[rev-vdW-DF2] ordered Sc2Se1.5Te0.75S0.75 in P2/m: ΔHf = -1.62 eV atom⁻¹
[HSE06] ScHfCuGa in F-43m, (110) surface, 9.2 Å film: work function φ = 3.98 eV
[PBEsol] CrBr2(001) slab in P42/mnm, 9.4 Å slab: work function φ = 4.69 eV
[r²SCAN] PtLaSbO6 in P312: cell parameter a = 5.274 angstrom, lattice parameter c = 5.214 angstrom
[PBEsol+D3] ordered HgGeP1.5As0.5 in C2, substitutional S on the P site (site 2 of 2), site fraction 1/12 (remark: doubtful: it includes the strain energy of another functional's geometry): ΔE_sub = -0.01 eV
[r²SCAN+SOC] Zr4AuGa in P4/mcc: computed electronic band gap = 0.00 eV
[LDA] CuNiZrSi2(100) slab in I-4m2, 5.6 Å slab: work function φ = 4.78 eV
[r²SCAN] ScRbTe2(11-20) slab in R-3m, 8.5 Å slab: computed electronic band gap = 1.63 eV
[r²SCAN] NbVO4 in Cmm2: ΔHf = -2.78 eV atom⁻¹
[r²SCAN] CuNiPtTa(100) slab in I-4m2, 7.5 Å slab: work function φ = 4.92 eV
[AM05] pilsenite (Bi4Te3) in R-3m, substitutional Ag on the Bi site (6-fold site), site fraction 1/16: ΔE_sub = 0.79 eV
[LDA] Pt3Te8(0001) slab in R-3, 7.2 Å slab: N(E) within ~0.2 eV of EF = 0.422 states/eV per atom